* Sn4Ge4Se7S5 (P1): HSE12s (remark: doubtful: the cells may differ in a second way, such as a distortion that only some of them made, so their differences needn't come from the stated change) computed E_gap 1.9 eV
* hexagonal RbLuO₂(112̄0) slab (P6₃/mmc), 5.1 Å film: DFT-PBEsol computed E_gap 1.4 eV